DFT results

YbCu₄Al₈ (space group Immm), Cu_Al⁰ (10-fold site), 26-atom cell, chemical potentials of the pure elements
functional: PBEsol+D3(BJ)
remark: doubtful: it includes the strain energy of another functional's geometry
defect formation energy: -0.22 eV

HfAuIn (space group F-43m), Cd_Au, on 1 of 16 sublattice sites
functional: r2SCAN
unit-cell parameter a: 6.439 Å
mean distance between the dopant and its 8 nearest neighbours: 2.837 Å
relative variation of the volume per atom: 0.447 %